1. Cd3Pt4Li (space group I4/mmm, #139): HSE06 (remark: without LO-TO splitting) maximum zone-center phonon frequency (no LO-TO splitting) 351 1/cm
2. MoNiCu (space group I4mm, #107): LDA volume 12.0 Å³ per atom
3. K2YO6Br (space group Fm-3m, #225): PBEsol (remark: doubtful) static εr 17.4
4. ordered In0.6Al0.4P0.8Sb0.2 (space group Imm2, #44): HSE06 calculated bandgap 1.14 eV
5. MgHfAg4 (space group Cmmm, #65), pressurized to 6 GPa: r2SCAN DOS within ~0.2 eV of EF 0.364 states/eV per atom
6. TaSi (space group Cmcm): LAK (remark: doubtful: it includes the strain energy of another functional's geometry) ΔHf -0.38 eV per atom
7. Pt2Au3 (space group R-3m), -2% biaxial strain in the (0001) plane: r2SCAN relative change in the (0001) interplanar spacing 2.385 %
8. In2SSe2 (space group Cm): HSE12s Γ-point frequency of the computational cell's topmost phonon branch 357.9 1/cm
9. LaCuSn (space group F-43m): PET-OMAD-S (machine-learned potential) ΔHf -0.64 eV per atom
10. BaSrIrNiO6 (space group F-43m, #216): r2SCAN volume 12.5 Å³ per atom
11. LaCuO2 (space group P63/mmc, #194): OFR2 calculated direct band gap 2.519 eV
12. ordered Mg0.2Zn0.8S0.6Te0.4 (space group Cm, #8): PBEsol volume 23.1 Å³ per atom
13. Rb2PdF2I2 (space group Pmm2, #25): r2SCAN crystallographic density Dx 4.299 g/cm^3, average distance from each atom to its closest neighbor 2.475 angstrom, unit-cell edge length a 4.158 angstrom, unit-cell edge length b 7.323 angstrom, unit-cell edge length c 7.220 angstrom, average I nearest-neighbor distance 2.540 angstrom
14. Al2SSe2 (space group C2/m, #12): r²SCAN+D3(BJ) wavenumber of the lowest-lying optical phonon at the Brillouin zone centre (negative if imaginary) 37.71 1/cm, Tr(κL)/3 at 300 K 5.449 W/(m K), direction-averaged lattice contribution to the thermal conductivity at 300 K with every element isotopically pure 5.536 W/(m K)
15. CaTlO6Cl (space group P312): RS-DDH+SOC calculated direct band gap 3.366 eV
16. Mg2Zn3S4Se (space group I-4m2): r2SCAN wavenumber of the lowest-lying optical phonon at the Brillouin zone centre (negative if imaginary) 59.87 1/cm, mean electronic dielectric constant ε∞ 4.815, n∞ (orientational average) 2.194, Δn (ne − no) -0.032
17. Mg4RhAg (space group P4/mmm, #123): r2SCAN volume 18.0 Å³ per atom
18. NbRh2Al3 (space group P4/mmm, #123): HSE06 (remark: without LO-TO splitting) maximum zone-center phonon frequency (no LO-TO splitting) 417 1/cm
19. inverse Heusler Fe2CoSi, +1.5% (001) biaxial strain: r2SCAN (remark: without LO-TO splitting) maximum zone-center phonon frequency (no LO-TO splitting) 339 1/cm
20. RbMgCsF4 (space group I4mm), on the lattice of RbMgTlF4: PBEsol (remark: without LO-TO splitting) maximum zone-center phonon frequency (no LO-TO splitting) 441 1/cm
21. Sn2SiS3Se3 (space group P3m1, #156): HSE06+D3(BJ) conduction-band effective mass 0.48 m_0
22. Pd5Sn (space group R32, #155): MACE-MPA-0 (machine-learned potential) volume 16.2 Å³ per atom
23. stannic oxide (space group Pbca, #61), +1.5% (001) biaxial strain: rigid-ion Morse (force field) (remark: doubtful: this method may have relaxed the cell to another structure than the given one) wavenumber of the lowest-lying optical phonon at the Brillouin zone centre (negative if imaginary) 38.46 1/cm
24. Au5Pt (space group P4/mmm, #123): HSEsol volume 16.6 Å³ per atom